First-principles data

wurtzite-structure GaN containing 12.5 at.% calcium and 12.5 at.% germanium relative to total cations, fully relaxed Ga36Ca6Ge6N48 supercell, one special quasi-random structure; DFT (LDA) (remark: not checked against measurements); vL along c at constant D: 7.48 km s⁻¹
La2O3(0001) (hexagonal, hydroxylated, 10.0 OH/nm²), Cl atom (in AlClHO; bonded to Al; accepting an H bond from O) of the adsorbed product of the step O-AlMeCl* + H2O → O-AlCl(OH)* + CH4 (earlier: AlMe2Cl monomer binds at O-H and loses Me as CH4), adsorbed at a surface density of 0.83 × 10¹⁴ per cm²; r2SCAN ΔSCF on r2SCAN+rVV10 geometries (remark: not checked against measurements; one of several forms of this termination; the surface is metastable, as it has a lower form; the product may have lower forms); initial-state part of the Cl 2p3/2 shift (relative to Cl bonded to Al in gaseous AlMe2Cl): -1.29 eV
amorphous Ga-Zn oxide (Ga:Zn = 2:1), O atom (bonded to 1 Ga and 2 Zn; to 1 Ga and 3 Zn without the defect; 3.77 Å from the defect) at interstitial H (charge -1; as a hydroxyl; nearest metals Ga at 2.5 Å, Ga at 2.7 Å, Ga at 3.1 Å, Ga at 3.3 Å and Ga at 3.3 Å); HSE06 on r2SCAN geometries (remark: such values missed their lab check; a learned potential made the glass; metals trap two of the electrons; includes a lasting rearrangement of the glass); C_Q(¹⁷O): 4.90 MHz
(110) surface of copper, initially bare, with 16.7 chlorine atoms added per square nanometer, recoil ejection of Cl from the surface, single recoil event of 5.866 eV, Cl knocked outward at 0° to the surface normal, starting 2.61 Å below the highest atom, 2 Cl-Cu bonds to the substrate, 0.72 nm² supercell at 0 K; r2SCAN molecular dynamics; max. Cl restoring force: 1.49 eV/Å; chlorine height increase Δh at peak force: 0.52 Å; trajectory angle to the surface normal upon detachment of the chlorine: 8 °; lateral KE of the ejected Cl as it comes clear: 0.02 eV; total kinetic energy of the slab atoms at the moment the Cl comes clear: 0.77 eV; Δr_max of the slab atoms as the ejected Cl comes clear: 0.86 Å
SiHF(a) → SiF(a) + H(a) on the Pt(111) facet; optB88-vdW//rev-vdW-DF2 (remark: the same calculation in rev-vdW-DF2 missed its lab check; the saddle is mainly another motion than the bond's breaking); activation energy from the adsorbed reactant: 0.10 eV
Si–N bond cleavage in Si(CH3)(NH2)2-NHSiH3 (a cluster model of SiCN) by H3PO4 together with H3O⁺ in aqueous solution, explicit solvation by 3 extra waters, 1 molar etchant in preassociated form, associative channel; ωB97M-V/SMD//B3LYP-D4 (remark: this method missed its lab check; probably overstates the barrier, as another protonated group would leave first; ωB97M-V's Si-N barriers are far below those from measured etch rates); free energy of activation ΔG_act (25 °C, max. rise from reactants or any prior minimum): 45.2 kJ mol⁻¹; decadic logarithm of the Eyring–Polanyi rate per bond in s⁻¹ at 25 °C with the pre-formed etchant complex at 1 mol dm⁻³: 4.9
h-boron nitride (P63/mmc), boron–boron defect pair (B_{N}–B_{N}), at the measured lattice, charge +1, spin 1/2, about Cs symmetry, nucleus: B with 3 N at 1.40 to 1.43 Å, 3.83 Å from the atom with the most spin; hybrid DFT (HSE06) (remark: in a test radical the isotropic part was over 25% off the all-electron value); boron-11 hyperfine tensor eigenvalue closest to zero: -2.39 MHz; ¹¹B principal hyperfine component A2 (intermediate in magnitude): -4.29 MHz; principal ¹¹B hyperfine coupling constant with the largest absolute value: -4.30 MHz; core spin-polarisation contribution to the ¹¹B Fermi contact term: 0.42 MHz
corundum (aluminum(III) oxide), nitrogen–copper defect pair (N_{O}–Cu_{i}), charge state +1, total spin 1/2, approximate point group C1; PBEsol on HSE06 geometries; spin population summed over all Al atoms: 0.02 electrons; spin population summed over all Cu atoms: 0.50 electrons; spin population summed over all N atoms: 0.21 electrons; spin population summed over all O atoms: 0.27 electrons